First-principles data

With DFT-LDA, we obtain for ScZnAlSn in Pmmm a D(E) averaged from about 0.2 eV below to about 0.2 eV above E_F of 0.405 states/eV per atom, a Fermi-surface average of v_F of 6.334 10⁵ m/s, a G_H of 48.72 GPa, a VRH-averaged elastic modulus E of 123.2 GPa, a ν_H of 0.265 and a longitudinal acoustic velocity (polycrystalline average) of 5.031 km s⁻¹.

With HSE06 hybrid DFT, we obtain for Cu2InBi in Pmm2 a D(E) averaged from about 0.2 eV below to about 0.2 eV above E_F of 0.260 states/eV per atom and a Fermi-surface average of v_F of 11.12 10⁵ m/s.

With r2SCAN meta-GGA, we obtain for Mn3N in P6322 (-1.6% biaxial strain parallel to (10-10)) (remark: doubtful: the average over energy may be far from the value at the Fermi level itself, and can even change the other way) a D(E) averaged from about 0.2 eV below to about 0.2 eV above E_F of 0.360 states/eV per atom and a spin polarization around the Fermi energy of 13.52 %.

Calculations on Pt2In in P63/mmc with MS0 yield a D(E) averaged from about 0.2 eV below to about 0.2 eV above E_F of 0.334 states/eV per atom.

With LDA+SOC, we obtain for Co3Ni in R-3m (-3% biaxial strain in the (0001) plane) a D(E) averaged from about 0.2 eV below to about 0.2 eV above E_F of 1.147 states/eV per atom, a highest spin moment of any atom of 1.505 Bohr magnetons and a magnitude of the largest atomic orbital magnetic moment of 0.056 Bohr magnetons.

With DFT (PBEsol), we obtain for Cu2SiSe4 in I-42m (+1.6% biaxial strain in the (110) plane) a D(E) averaged from about 0.2 eV below to about 0.2 eV above E_F of 0.726 states/eV per atom, a strain energy of 2.091 meV atom⁻¹ and an average in-plane stress (σ_xx + σ_yy)/2 (tensile > 0) of 1.022 GPa.

Calculations on In5N2As2Sb in Cm with DFT (PBEsol) yield a D(E) averaged from about 0.2 eV below to about 0.2 eV above E_F of 0.133 states/eV per atom.

Calculations on Ca5PdCu4 in P4/mmm (on the lattice of Ca5PdAg4) with HISS yield a D(E) averaged from about 0.2 eV below to about 0.2 eV above E_F of 0.459 states/eV per atom.